Simulation summary

## a-HfO2 with a surface OH coverage of 6.7 per nm², reaction [C4H10O3P]H* + MoCl5 → [C4H10O3P]MoCl4* + HCl at a full inhibitor layer of butylphosphonic acid (bound by BuPO3H2 + OH* → PC4H10O3* + H2O; 3.3 per nm²), cell footprint 1.19 nm²
HSE06-D3(BJ)//r²SCAN+rVV10 results
remark: not checked against measurements; an unconfirmed saddle; one patch of a glass that a learned potential made
transition-state energy (relative to the separated reactants): 0.25 eV
activation barrier (from the adsorbed state): 0.95 eV

## Fd-3m Si_(1−x)Sn_x with x = 1.85% (9.2×10²⁰ substitutional Sn atoms per cm³), periodic charge-neutral doping, pristine r2SCAN lattice constants, SOC not included
LAK on r²SCAN geometries results
remark: not checked against measurements
band velocity relative to the undoped band's (corrected for the array's band folding, conduction band, at the level that one electron per dopant would reach): 1
spectral weight kept by the unfolded band (conduction band, at the level that one electron per dopant would reach): 98 %
share of the band on Sn (conduction band, at the level that one electron per dopant would reach): 2.1 %
share of the band on the replaced atom before doping (conduction band, at the level that one electron per dopant would reach): 1.9 %

## NH2(a) → NH(a) + H(a) on IrAl(110)-Al/Ir
rev-vdW-DF2 results
N-H distance in the transition state (breaking bond): 1.33 Å
magnitude of the transition state's imaginary frequency (rigid slab): 1377 cm-1
net Bader charge on the adsorbate in the transition state: -0.97 e
zero-point correction to the forward barrier: -0.22 eV

## Cu (space group No. 225), suspended (110)-oriented film, 0.76 nm in thickness,, thickness: 6 atomic layers, top-side adsorbate: ordered O at 5.5 atoms/nm², temperature: 300 K, transport direction: [1-10]
r2SCAN results
remark: not checked against measurements
ballistic conductance per width: 7.32 G₀/nm
ballistic conductance per cross-sectional area: 0.747 ×10¹⁵ S/m²
ratio to the bulk's ballistic conductance per area: 0.636
ratio to the bulk's conductivity (at the same constant relaxation time): 0.366
ratio to the clean film's ballistic conductance (along the same crystal direction): 0.562

## diamond cubic Si, B(Si)–C(i) pair, charge 0, spin 1/2, about C2v symmetry, nucleus: Si with 4 Si at 2.34 to 2.36 Å, 3.37 Å from the atom with the most spin, mean of 4 alike
DD-PBE0 on HSE06 geometries results
net spin on the atom (in its Voronoi cell): 0.026 electrons

## α-quartz O2Si (space group No. 154), S(O)–S(O) pair, charge +2, atom: Si with 3 O at 1.58 to 1.59 Å and 1 S at 2.32 Å, 2.3 Å from the defect
r2SCAN results
Bader charge of Si (ground state): 3.12 e
change in the Bader charge of Si (from the perfect crystal): -0.11 e

## amorphous Ga-Zn oxide (Ga:Zn = 1:1), Zn atom (bonded to 4 O at 1.95 to 2.08 Å) (the lower in coupling of 2 such), defect-free, quenched sample 2
HSE06 on r²SCAN geometries results
remark: such values missed their lab check; a learned potential made the glass; the sign means little, as η is near 1
quadrupole coupling C_Q of ⁶⁷Zn: -22.7 MHz

## TiN (titanium nitride) (space group No. 225), tensile axis ∥ [111], all other σ_ij = 0
r2SCAN results
strain energy (at 1% tensile strain): 1.4 meV/atom
strain energy (at 2.5% tensile strain): 8.4 meV/atom
strain energy (at 5% tensile strain): 32.7 meV/atom
strain energy (at 7.5% tensile strain): 72.1 meV/atom
strain energy (at 10% tensile strain): 125.6 meV/atom
strain energy (at 12.5% tensile strain): 192.6 meV/atom

## gas-phase reaction Cu(hfac)(C2H4) → Cu(hfac) + C2H4, hfac: hexafluoroacetylacetonato
a collision-limit estimate on r²SCAN-D4//PBE0-D3(BJ) results
remark: not checked against measurements
log10 of an upper bound on the high-pressure rate constant in s⁻¹ (200 °C): -3.7
log10 of an upper bound on the high-pressure rate constant in s⁻¹ (300 °C): 0.1
log10 of an upper bound on the high-pressure rate constant in s⁻¹ (400 °C): 2.8

## a-InGaZnO4, O atom (bonded to 2 In and 1 Ga; to 1 In and 2 Ga without the defect; 3.20 Å from the defect) at an O vacancy (charge 0; the missing O was bonded to 1 In, 1 Ga and 2 Zn; nearest metals Zn at 1.5 Å, Ga at 2.0 Å, Zn at 2.3 Å, In at 2.9 Å and Ga at 3.3 Å)
LAK on r²SCAN geometries results
remark: such values missed their lab check; a learned potential made the glass
quadrupole coupling C_Q of ¹⁷O: 4.99 MHz

## bare W(110) slab, reaction Ru(C6H6)(chd) → C12H13Ru* + H* (by C-H scission; Ru(C6H6)(chd) = (benzene)(1,3-cyclohexadiene)ruthenium), cell footprint 1.13 nm²
r²SCAN+rVV10 results
Bader charge of the reacting W atom at the transition state: 0.49 e
Bader charge of the reacting C atom at the transition state: -0.41 e
Bader charge of the reacting H atom at the transition state: -0.19 e

## polar orthorhombic (Pca21) HfO2 with Gd on 6.25% of the cation sites and Nb on 6.25% of the cation sites, stress-free, one quasi-random Hf28Gd2Nb2O64 cell, uniform polarization reversal through the tetragonal structure
PBEsol results
remark: the same calculation in r2SCAN+rVV10 missed its lab check; probably an upper bound; real films switch at far lower fields
intrinsic coercive field from the path's steepest slope (forward): 13.9 MV/cm
intrinsic coercive field from the path's steepest slope (backward): 15.4 MV/cm

## hydroxylated MgO(111), with 13.1 bridging OH per nm², band of the symmetric Hf-Cl stretch of Cl bonded to Hf (mixed with the motion of the slab's own bonds; one mode per cell) at the reacting site after the step O-H* + HfCl4 → O-HfCl3* + HCl, cell covering 0.9 square nanometres
r²SCAN+rVV10 results
remark: the product may have lower forms
mean length of the stretching bonds: 2.409 Å
Cartesian force constant between the bond's two atoms (along the bond): 9.1 eV/Å²

## gaseous CF3C≡CH⁻, doublet, anion of: 3,3,3-trifluoropropyne
ωB97X-D3(BJ) results
remark: the ion is at best metastable
highest Hirshfeld spin population on one C atom that bears no H: 0.34
Hirshfeld spin population on each F atom: 0.00

## gas-phase dissociative electron attachment e⁻ + InMe2(OPh) → InMe2 + OPh⁻
ωB97M-V//ωB97X-D3(BJ) results
remark: not checked against measurements
thermochemical threshold energy at 0 K: 0.69 eV

## the gas-phase reaction SiI2(CH3)2 → C2H6 + SiI2
CCSD(T)//PBE0-D3(BJ) results
remark: not checked against measurements
reaction enthalpy at 298 K: 199.8 kJ/mol

## chlorine incorporated in place of oxygen in an amorphous oxide of In, Ga and Zn in the atomic ratio 2:1:2, E_F at the CB minimum, chemical potentials set to half the Cl2 and O2 energies, oxygen site previously 1.80 Å from Ga, 1.96 Å from Zn and 2.10 Å from In
r2SCAN results
remark: a learned potential made the glass; not checked against measurements; one site in one model
formation energy (charge +1): 1.63 eV

## α-As2Se3, Mo(As), 4e position, CN = 3 (Se), average neighbour distance 2.43 Å
HSE06 results
remark: a lower state may be missing; less sure for a partly filled d or f shell; a charge may not be stable
transition level above valence band (+2/+1): 0.10 eV
transition level below conduction band (+2/+1): 1.96 eV

## TaSi2 (space group P6222), Si vacancy
r2SCAN results
remark: this method missed its lab check on diffusion in compounds
migration barrier (in the basal plane): 0.49 eV
activation energy of diffusion, formation plus migration (in the basal plane, stoichiometric crystal at 300 °C): 2.49 eV
migration barrier (along c): 0.91 eV
activation energy of diffusion, formation plus migration (along c, stoichiometric crystal at 300 °C): 2.91 eV

## one Ti atom adsorbed on 4% biaxially tensile-strained free-standing pristine monolayer 1H-MoS2, at its adsorption site
r²SCAN+rVV10 results
remark: this method missed its lab check
distance from the sheet's mid-plane: 2.92 Å

## gas-phase dissociative electron attachment e⁻ + InMe(OH2) → In(OH2)⁻ (as loosely held pieces) + CH3
CCSD(T)//ωB97X-D3(BJ) results
remark: not checked against measurements
thermochemical threshold energy at 0 K: 1.80 eV

## sinoite (N2OSi2), Zn(Si), charge +1, spin 3/2, about C1 symmetry, nucleus: O with 2 Si at 1.61 to 1.64 Å, 3.57 Å from the atom with the most spin
HSE06 results
remark: not fully relaxed
principal ¹⁷O hyperfine value (smallest in size): -3.19 MHz
principal ¹⁷O hyperfine value (middle in size): -3.46 MHz
principal ¹⁷O hyperfine value (largest in size): -7.90 MHz
core-polarization part of the isotropic ¹⁷O hyperfine coupling: 1.17 MHz

## gas-phase reaction HfCpCl3 + Si(NH2)4 → Hf(NHSi(NH2)3)Cl3 + CpH, second reactant: a molecular model of an amino group; surface modeled: silicon nitride
ωB97M-V//ωB97X-D3(BJ) results
remark: not checked against measurements; the pair has a much lower bound form, so the molecule may stay on the site instead; the new group bends back onto the metal, which a surface may not allow
reaction enthalpy at 298 K: 13.7 kJ/mol
Gibbs energy of reaction at 100 °C and 1 bar: 12.8 kJ/mol
Gibbs energy of reaction at 200 °C and 1 bar: 13.2 kJ/mol
Gibbs energy of reaction at 300 °C and 1 bar: 13.9 kJ/mol
Gibbs energy of reaction at 400 °C and 1 bar: 14.7 kJ/mol

## intermetallic YNiGa (space group No. 62), r2SCAN-optimized geometry with lattice parameters b < a < c
r²SCAN+SOC + Boltzmann transport with a constant relaxation time results
remark: the same calculation in r2SCAN missed its lab check on Hall coefficients for a constant mean free path; a component's sign depends on the scattering that is assumed
ordinary weak-field Hall coefficient at 295 K (negative if electron-like) (field along a): -1.03 ×10⁻¹⁰ m³/C
ordinary weak-field Hall coefficient at 295 K (negative if electron-like) (field along b): -5.94 ×10⁻¹⁰ m³/C
ordinary weak-field Hall coefficient at 295 K (negative if electron-like) (field along c): 0.639 ×10⁻¹⁰ m³/C
ordinary weak-field Hall coefficient at 295 K (negative if electron-like) (averaged over directions): -2.11 ×10⁻¹⁰ m³/C

## α-Ge, B(Ge)–F(i) pair, ground-state configuration in each charge state
HSE06 results
remark: the pair may not be bound
relaxation volume (charge -2, Fermi level at the valence band top): -13.9 Å³
relaxation volume (charge -2, Fermi level at the conduction band bottom): -30.3 Å³
slope of the formation energy with tensile biaxial strain in the (001) plane (charge -2, Fermi level at the valence band top, minimum over orientations): 74 meV/%
slope of the formation energy with tensile biaxial strain in the (001) plane (charge -2, Fermi level at the valence band top, maximum over orientations): 86 meV/%
slope of the formation energy with tensile strain under uniaxial stress along [110] (charge -2, Fermi level at the valence band top, minimum over orientations): 33 meV/%
slope of the formation energy with tensile strain under uniaxial stress along [110] (charge -2, Fermi level at the valence band top, maximum over orientations): 42 meV/%

## Gd-substituted polar orthorhombic Hf0.5Zr0.5O2 with Gd on 18.8% of cation sites and 4.69% of the O sites vacant to compensate it, cell and ions relaxed to zero stress, single Hf13Zr13Gd6O61 SQS cell
r²SCAN+rVV10 results
remark: not checked against measurements; the polar phase is strongly distorted; a more distorted form of the stress-free polar phase is lower
Hill bulk modulus: 198 GPa
Hill shear modulus: 81 GPa

## beta-N4Si3, Br(N), 2c Wyckoff site, 3 Si neighbors, mean distance 1.73 Å
DD-RSH-CAM results
distance from the Br atom to its nearest neighbour, Si (charge +2): 2.30 Å
displacement of the Br atom from the lattice site (charge +2): 0.01 Å
distance from the Br atom to its nearest neighbour, Si (charge +1): 2.23 Å
displacement of the Br atom from the lattice site (charge +1): 0.16 Å
distance from the Br atom to its nearest neighbour, Si (charge 0): 2.22 Å
displacement of the Br atom from the lattice site (charge 0): 0.21 Å

## gas-phase ion-pair formation e⁻ + Te(OH)(OEt) → Te(OH)⁻ + OEt⁺ (rearranged) + e⁻
B2GP-PLYP-D3(BJ)//ωB97X-D3(BJ) results
remark: not checked against measurements
thermochemical threshold energy at 0 K: 6.92 eV

## amorphous indium gallium oxide with an atomic In:Ga ratio of 1:1, Ga atom (bonded to 4 O; 3.52 Å from the defect) at an O vacancy holding one H (charge -1; as H on metal; the missing O was bonded to 3 In; nearest metals In at 1.6 Å, In at 2.1 Å, Ga at 3.1 Å, In at 3.5 Å and In at 3.6 Å)
r2SCAN results
remark: such values missed their lab check; a learned potential made the glass; it may ionize in a larger cell; metals trap two of the electrons, and in HSE06 such forms are almost never as stable as charge +1
quadrupole coupling C_Q of ⁷¹Ga: 13.8 MHz
field-gradient asymmetry η: 0.86

## clean (110)-oriented NiAl surface, F atom (bonded to Mo, and to Al of the surface; F-Mo 2.21 Å, F-surface Al 1.78 Å; one of 2 alike) of intact adsorbed MoF6, adsorption density 1.08 nm⁻²
r²SCAN on r²SCAN+rVV10 geometries results
remark: partly dissociated, with a bond stretched by over 18%
Bader charge of F (ground state): -0.83 e
Bader charge of F (with the core hole, counting its charge): -0.10 e
adsorbate's gain of Bader electrons with the core hole (which overstates the charge transfer): 0.52

## α-Al2O3 (0001) (hydroxylated, bridging OH: 15.3 nm⁻²), O atom (bonded to C and Hf; one of 4 alike) of intact adsorbed Hf(OiPr)4, adsorption density 0.73 nm⁻²
r²SCAN ΔSCF on r²SCAN+rVV10 geometries results
remark: its lab check passed, but had no case like this
core-level O 1s binding energy (from the vacuum level of the adsorbate-free surface, calibrated to one measured line): 535.65 eV
core-level O 1s binding-energy shift (relative to the substrate's own line): 1.41 eV
initial-state part of the O 1s shift (relative to the substrate's own line): 1.45 eV
final-state (screening) part of the O 1s shift (relative to the substrate's own line): -0.04 eV

## NaCl-type SY
r²SCAN+SOC + Boltzmann transport results
remark: the same calculation in r2SCAN missed its lab check; the mean free path is too short for Boltzmann transport to be reliable
electron mean free path at 295 K, as ρλ over the phonon-limited resistivity: 4.22 nm
current-weighted electron mean free path at 295 K: 4.30 nm